Calculated properties

Formula, Symmetry, Method, Theoretical spin-orbit-corrected direct band-gap energy [eV]
IrSI, Pmmn, r2SCAN+rVV10, 0.35